Calculated properties

compound  symmetry  method  remark  result
GaRhSb  F-43m, No. 216  r²SCAN  -  elastic stiffness C11 160 GPa; elastic stiffness C12 107 GPa; elastic stiffness C44 24.5 GPa
BiAuS2  P1  r2SCAN+rVV10  -  me* 0.37 m_0
Ti2CrTe6  C2/m, No. 12  r2SCAN+rVV10  metallic, and in good metals electrons carry most of the heat  bulk modulus divided by modulus of rigidity 1.81; longitudinal speed of sound 3.04 km s⁻¹; sound velocity vT (shear mode) 1.71 km s⁻¹; average sound speed v_avg 1.91 km s⁻¹; Debye temperature (ΘD) 189 K; glass limit of κ_lat 0.40 W/m-K
MgBi2S4  R-3m, No. 166  r2SCAN+rVV10 shifted to the HSE06 gap  -  real part of the refractive index at 589 nm with the electric field perpendicular to c 3.58; c-axis refractive index at 589 nm 3.42
PdCuRbS5  P21/m, No. 11  r2SCAN shifted to the HSE06 gap  -  n∞ 2.70; high-frequency dielectric constant ε∞ 7.28; refractive index n (λ = 589 nm) 3.82; long-wavelength refractive-index anisotropy 0.158; birefringence at 589 nm 1.103; direct absorption onset at α = 1 μm⁻¹ 2.05 eV
MgSnF4  P-1  r2SCAN shifted to the HSE06 gap  -  RI at 589 nm (40° from the c axis) 1.70; refractive index at 589 nm in a direction 23° from the a axis 1.74; RI at 589 nm (vibration direction 11° from b) 1.83
Ir3Zn2Ga2  R-3m  r²SCAN  -  L* 84; CIE a* -2; CIELAB b* (+ yellow, − blue) 9; colour coordinate C* (CIELAB) 9
RhPt3Te8  R-3m, No. 166  r2SCAN+rVV10  -  avg. Bader charge (Pt) -0.44 e; avg. Bader charge (Rh) -0.18 e; avg. Bader charge (Te) 0.19 e